{"formula": "rock-salt YN", "case": "carbon incorporated on the nitrogen sublattice", "xc": "r2SCAN with HSE06 band edges", "ZPL for capture of a valence-band hole (initial charge state -1) [eV]": 0.75, "relaxation energy for hole capture in charge state -1 [eV]": 0.38, "avg. phonon energy (h⁺ capture at q = -1) [meV]": 43, "lower-bound estimate of the Huang–Rhys parameter S for hole trapping in charge state -1": 8.9, "classical activation energy for non-radiative capture of a hole by the defect with charge -1 [eV]": 0.09, "peak emission energy E_em for hole capture at charge -1 (if radiative) [eV]": 0.37}
{"formula": "Y2MoO3(SeO3)3", "sg": "P-1", "case": "N on O's site, site 2i at 0.08 0.6 0.38", "xc": "r2SCAN with HSE06 band edges", "0–0 transition energy for electron capture starting from charge state 0 [eV]": 2.23, "E_rel (e⁻ capture at q = 0) [eV]": 0.96, "mean phonon energy ħω for electron capture at q = 0 [meV]": 59, "lower limit on the Huang–Rhys factor for electron capture by a center of charge 0": 16.4, "classical activation energy for non-radiative electron capture by a centre of charge 0 [eV]": 0.42, "PL band maximum ħω_max for radiative capture of a CBM electron in charge state 0 [eV]": 1.28}
{"formula": "Y5ScN6", "sg": "C2/m", "case": "carbon incorporated on the nitrogen sublattice, site 8j at 0.24 0.34 0.75", "xc": "r2SCAN with HSE06 band edges", "ZPL for capture of a valence-band hole (initial charge state -1) [eV]": 0.77, "relaxation energy for hole capture in charge state -1 [eV]": 0.39, "avg. phonon energy (h⁺ capture at q = -1) [meV]": 50, "lower-bound estimate of the Huang–Rhys parameter S for hole trapping in charge state -1": 7.8, "classical activation energy for non-radiative capture of a hole by the defect with charge -1 [eV]": 0.10, "peak emission energy E_em for hole capture at charge -1 (if radiative) [eV]": 0.39}
{"formula": "Cu2MgSiTe4", "sg": "I-42m", "case": "P on Si's site", "xc": "r2SCAN+rVV10 with HSE06 band edges", "0–0 transition energy for electron capture starting from charge state +1 [eV]": 0.90, "E_rel (e⁻ capture at q = +1) [eV]": 0.13, "mean phonon energy ħω for electron capture at q = +1 [meV]": 19, "lower limit on the Huang–Rhys factor for electron capture by a center of charge +1": 6.8, "classical activation energy for non-radiative electron capture by a centre of charge +1 [eV]": 1.15, "PL band maximum ħω_max for radiative capture of a CBM electron in charge state +1 [eV]": 0.77}